First-principles data

r²SCAN+rVV10 run on CdBe4Te5 (I-4), temperature: 300 finished: lattice thermal conductivity along the most conductive direction at 300 K (BTE, r2SCAN) = 11.78 W/m-K, directionally averaged lattice thermal conductivity κl at 300 K for a monoisotopic composition (Peierls–Boltzmann equation, r2SCAN) = 12.46 W/m-K, τ_4ph⁻¹/τ_tot⁻¹ for heat-carrying modes (r2SCAN-BTE, T = 300 K) = 6.6 %, Λ50 at 300 K (phonon BTE, r2SCAN) = 173.6 nm, κph,a (300 K, r2SCAN BTE) = 11.78 W/m-K, lattice contribution to the thermal conductivity along b at 300 K (Boltzmann transport, r2SCAN meta-GGA) = 11.78 W/m-K
r2SCAN run on ZnGa2GeN4 (I-42m) finished: lattice thermal conductivity along the most conductive direction at 300 K (BTE, r2SCAN) = 88.61 W/m-K
r2SCAN run on ordered Sc0.125Al0.875N (Cm) finished: lattice thermal conductivity along the most conductive direction at 300 K (BTE, r2SCAN) = 105.32 W/m-K
r2SCAN run on SrSc2Te4 (Pnma) finished: lattice thermal conductivity along the most conductive direction at 300 K (BTE, r2SCAN) = 2.70 W/m-K
r2SCAN run on zinc-blende BePo (F-43m) finished: lattice thermal conductivity along the most conductive direction at 300 K (BTE, r2SCAN) = 48.73 W/m-K
r2SCAN run on CsSmCdSe3 (Cmcm) finished: lattice thermal conductivity along the most conductive direction at 300 K (BTE, r2SCAN) = 1.56 W/m-K, r2SCAN gain in phonon thermal conductivity at 300 K with all elements monoisotopic = 1.5 %
r2SCAN run on Ag2CdSiSe3S (Pmn21), temperature: 300 finished: lattice thermal conductivity along the most conductive direction at 300 K (BTE, r2SCAN) = 0.74 W/m-K, directionally averaged lattice thermal conductivity κl at 300 K for a monoisotopic composition (Peierls–Boltzmann equation, r2SCAN) = 0.63 W/m-K, τ_4ph⁻¹/τ_tot⁻¹ for heat-carrying modes (r2SCAN-BTE, T = 300 K) = 23.6 %, Λ50 at 300 K (phonon BTE, r2SCAN) = 39.6 nm, κph,a (300 K, r2SCAN BTE) = 0.60 W/m-K, lattice contribution to the thermal conductivity along b at 300 K (Boltzmann transport, r2SCAN meta-GGA) = 0.53 W/m-K
r²SCAN+rVV10 run on ordered HgSe0.25S0.75 (P3221), temperature: 300 finished: lattice thermal conductivity along the most conductive direction at 300 K (BTE, r2SCAN) = 1.12 W/m-K, directionally averaged lattice thermal conductivity κl at 300 K for a monoisotopic composition (Peierls–Boltzmann equation, r2SCAN) = 0.85 W/m-K, τ_4ph⁻¹/τ_tot⁻¹ for heat-carrying modes (r2SCAN-BTE, T = 300 K) = 17.3 %, Λ50 at 300 K (phonon BTE, r2SCAN) = 19.6 nm
r2SCAN run on Cu2CdGeSeS3 (Cm) finished: lattice thermal conductivity along the most conductive direction at 300 K (BTE, r2SCAN) = 4.75 W/m-K
r²SCAN+rVV10 run on corundum-type Mg4Ta2O9 (P-3c1) finished: lattice thermal conductivity along the most conductive direction at 300 K (BTE, r2SCAN) = 9.19 W/m-K
r2SCAN run on CaGa4O7 (C2/c) finished: lattice thermal conductivity along the most conductive direction at 300 K (BTE, r2SCAN) = 9.54 W/m-K
r2SCAN run on wadeite-type Rb2TiSi3O9 finished: lattice thermal conductivity along the most conductive direction at 300 K (BTE, r2SCAN) = 3.33 W/m-K
r²SCAN+rVV10 run on CsNdZnTe3 (Cmcm), temperature: 300 finished: lattice thermal conductivity along the most conductive direction at 300 K (BTE, r2SCAN) = 1.52 W/m-K, directionally averaged lattice thermal conductivity κl at 300 K for a monoisotopic composition (Peierls–Boltzmann equation, r2SCAN) = 0.94 W/m-K, τ_4ph⁻¹/τ_tot⁻¹ for heat-carrying modes (r2SCAN-BTE, T = 300 K) = 11.6 %, Λ50 at 300 K (phonon BTE, r2SCAN) = 12.1 nm, κph,a (300 K, r2SCAN BTE) = 1.52 W/m-K, lattice contribution to the thermal conductivity along b at 300 K (Boltzmann transport, r2SCAN meta-GGA) = 0.40 W/m-K
r2SCAN run on rock-salt SrO finished: lattice thermal conductivity along the most conductive direction at 300 K (BTE, r2SCAN) = 13.47 W/m-K
r²SCAN+rVV10 run on sphalerite-type CdTe finished: lattice thermal conductivity along the most conductive direction at 300 K (BTE, r2SCAN) = 5.58 W/m-K
r2SCAN run on HgCd2Zn2Se5 (I-4m2) finished: lattice thermal conductivity along the most conductive direction at 300 K (BTE, r2SCAN) = 1.51 W/m-K
r2SCAN run on Mg2AsN3 (Cmc21) finished: lattice thermal conductivity along the most conductive direction at 300 K (BTE, r2SCAN) = 49.04 W/m-K
r2SCAN run on Ga2TeS2 (I41md) finished: lattice thermal conductivity along the most conductive direction at 300 K (BTE, r2SCAN) = 4.51 W/m-K
r2SCAN run on Hg2GeS4 (I-42m) finished: lattice thermal conductivity along the most conductive direction at 300 K (BTE, r2SCAN) = 0.67 W/m-K
r2SCAN run on KGe3As3 (Pnma) finished: lattice thermal conductivity along the most conductive direction at 300 K (BTE, r2SCAN) = 5.09 W/m-K
r2SCAN run on ordered In0.75Al0.25N (Cm) finished: lattice thermal conductivity along the most conductive direction at 300 K (BTE, r2SCAN) = 67.61 W/m-K
r²SCAN+rVV10 run on Mg2HgSe3 (Cc) finished: lattice thermal conductivity along the most conductive direction at 300 K (BTE, r2SCAN) = 1.30 W/m-K
r²SCAN+rVV10 run on CaSb2Te4 (R-3m) finished: lattice thermal conductivity along the most conductive direction at 300 K (BTE, r2SCAN) = 2.68 W/m-K
r2SCAN run on Zn3Ti2O7 (Cmc21) finished: lattice thermal conductivity along the most conductive direction at 300 K (BTE, r2SCAN) = 3.08 W/m-K
r2SCAN run on Nd3Ga5SiO14 (P3) finished: lattice thermal conductivity along the most conductive direction at 300 K (BTE, r2SCAN) = 1.33 W/m-K
r2SCAN run on wurtzite-kesterite Cu2ZnSnS4 finished: lattice thermal conductivity along the most conductive direction at 300 K (BTE, r2SCAN) = 8.91 W/m-K
r2SCAN run on Sr2TmTaO6 (P21/c) finished: lattice thermal conductivity along the most conductive direction at 300 K (BTE, r2SCAN) = 3.56 W/m-K
r2SCAN run on RuIn3 (P42/mnm) finished: lattice thermal conductivity along the most conductive direction at 300 K (BTE, r2SCAN) = 3.99 W/m-K
r2SCAN run on Co2O3 (Pbcn) finished: lattice thermal conductivity along the most conductive direction at 300 K (BTE, r2SCAN) = 64.70 W/m-K
r2SCAN run on BaSiP2 (C2/c) finished: lattice thermal conductivity along the most conductive direction at 300 K (BTE, r2SCAN) = 1.22 W/m-K
r2SCAN run on BaTi2Nb2O6 (I4/mmm), temperature: 300 (remark: without scattering by electrons; metallic, and in good metals electrons carry most of the heat; the lattice part leaves out scattering by electrons, so may be too high) finished: lattice thermal conductivity along the most conductive direction at 300 K (BTE, r2SCAN) = 7.83 W/m-K, directionally averaged lattice thermal conductivity κl at 300 K for a monoisotopic composition (Peierls–Boltzmann equation, r2SCAN) = 6.96 W/m-K, κph,a (300 K, r2SCAN BTE) = 7.83 W/m-K, lattice contribution to the thermal conductivity along b at 300 K (Boltzmann transport, r2SCAN meta-GGA) = 7.83 W/m-K, c-axis lattice thermal conductivity at 300 K from the Boltzmann transport equation with r2SCAN = 5.08 W/m-K
r²SCAN+rVV10 run on Ag2Al2Te3Se (C2) finished: lattice thermal conductivity along the most conductive direction at 300 K (BTE, r2SCAN) = 1.23 W/m-K